| compound | symmetry | system | method | bulk elastic modulus [GPa] | expt. |
|---|---|---|---|---|---|
| CuHO₅STl | P2₁/m, #11 | - | r2SCAN+rVV10 | 45 | - |
| AlLu | Pm3̄m, #221 | - | r2SCAN meta-GGA | 73 | - |
| Cl₃HfN₃Ti₂ | Aea2, #41 | non-spin-polarized | r2SCAN+rVV10 | 44 | - |
| Ge₄Ir₄KSr | P4/mmm, #123 | non-spin-polarized | r2SCAN meta-GGA | 57 | - |
| Cl₆Na₂Zr | Pnnm, #58 | - | DFT (PBE) | 10 | - |
| AlB₂NaO₅ | Cc, #9 | - | r2SCAN meta-GGA | 32 | - |
| Au₄N₄Ti₅ | R3̄m, #166 | - | r2SCAN meta-GGA | 201 | - |
| RbCd2Zn2Sb3 | R-3m | - | r2SCAN+rVV10 | 35 | - |
| CrRuRhSb | F-43m | - | r2SCAN meta-GGA | 203 | - |
| SbO2F | C2/m | - | r2SCAN+rVV10 | 75 | - |
| rock-salt ZrS | Fm-3m | - | r2SCAN meta-GGA | 141 | - |
| FeO₄Ti | I4₁md, #109 | - | r2SCAN+U | 194 | - |
| BBaH₃O₄ | R3, #146 | - | r2SCAN+rVV10 | 69 | - |
| zircon-type GeO₄Th | - | - | r2SCAN meta-GGA | 168 | bulk modulus 186 GPa (zircon) |
| AsCrO₄ | I4₁md, #109 | - | r2SCAN+U | 223 | - |
| InNi₂Th₂ | P4/mbm, #127 | - | r2SCAN meta-GGA | 102 | - |